DFT results

compound & symmetry & method & hot-electron lifetime at 2 eV (G0W0) [fs] & mean free path for inelastic scattering of 2 eV electrons at the G0W0 level [nm] & mean free path for inelastic scattering of 5 eV electrons at the G0W0 level [nm] & G0W0 hole lifetime at 2 eV [fs] & G0W0 hole inelastic mean free path at 2 eV [nm] \\
\hline
Pt$_3$Pb$_2$Te$_2$ & Pmmn & G₀W₀@r²SCAN & 7.9 & 3.7 & 1.3 & 7.9 & 1.39 \\